[HSE] CsCuZnSe₂ [Cmme]: lattice parameter a = 6.322 Å, b-axis lattice constant = 14.31 Å, lattice constant c = 6.289 Å
[MACE-MPA-0 (machine-learned potential)] Ag₂GaAlO₄ [I-4] (remark: doubtful: the cell is unstable against strain in DFT): bulk modulus K = 94 GPa
[HSE06@PBE] LiBC [P6₃/mmc], (11-20) face, slab thickness = 6.9 Å: E_vac − E_VBM = 4.76 eV
[SevenNet-l3i5 (machine-learned potential)] CdHgZn₃Te₅ [P1], neutral tellurium self-interstitial, pure-element reservoirs, 30-atom supercell: defect formation energy = 1.54 eV